Nb3SnS8 [#44], neutral sulfur vacancy (site 3 of 4), supercell of 24 atoms | PBE+D3(BJ) | mean radial displacement of the defect's first coordination shell (positive outward) 0.179 angstrom | maximum host-atom displacement 0.468 angstrom
CoC2N2S2 [#12], neutral carbon on the sulfur site, supercell of 28 atoms | rVV10 | mean radial displacement of the defect's first coordination shell (positive outward) -0.152 angstrom | maximum host-atom displacement 0.396 angstrom
HfZrTiN3 [#156], neutral titanium vacancy, supercell of 24 atoms | r2SCAN | mean radial displacement of the defect's first coordination shell (positive outward) 0.100 angstrom | maximum host-atom displacement 0.105 angstrom
GeSi7 [P-43m], neutral Si vacancy (next to 1 Ge and 3 Si), 32-atom cell | PBE | mean radial displacement of the defect's first coordination shell (positive outward) -0.115 angstrom | maximum host-atom displacement 0.293 angstrom
Ta2W3Ge5Si5 [#8], neutral silicon vacancy (next to 3 Ge, 2 Si, 1 Ta and 4 W), supercell of 45 atoms | PBEsol | mean radial displacement of the defect's first coordination shell (positive outward) -0.019 angstrom | maximum host-atom displacement 0.166 angstrom
Cd3SSe2 [Cm], neutral S vacancy (site 2 of 2), 24-atom cell | PBEsol | mean radial displacement of the defect's first coordination shell (positive outward) -0.203 angstrom | maximum host-atom displacement 0.837 angstrom
InAlAsSb [#160], neutral aluminum on the indium site, supercell of 28 atoms | PBEsol | mean radial displacement of the defect's first coordination shell (positive outward) -0.134 angstrom | maximum host-atom displacement 0.139 angstrom
In3Ga3PAs5 [Pmm2], neutral As vacancy (site 2 of 3), 24-atom cell | r2SCAN | mean radial displacement of the defect's first coordination shell (positive outward) -0.109 angstrom | maximum host-atom displacement 0.552 angstrom
Sn2GeSiO8 [#10], neutral oxygen vacancy (next to 1 Ge and 2 Sn), supercell of 48 atoms | PBEsol | mean radial displacement of the defect's first coordination shell (positive outward) -0.056 angstrom | maximum host-atom displacement 0.167 angstrom
Nb2RuPt [#123], neutral niobium on the platinum site, supercell of 32 atoms | r2SCAN | mean radial displacement of the defect's first coordination shell (positive outward) 0.073 angstrom | maximum host-atom displacement 0.288 angstrom
NbSbO5 [#9], neutral oxygen vacancy (next to 2 Sb), supercell of 28 atoms | PBE | mean radial displacement of the defect's first coordination shell (positive outward) 0.027 angstrom | maximum host-atom displacement 0.322 angstrom
Pb2STe [#166], neutral tellurium on the lead site, supercell of 28 atoms | PBEsol | mean radial displacement of the defect's first coordination shell (positive outward) -0.027 angstrom | maximum host-atom displacement 0.455 angstrom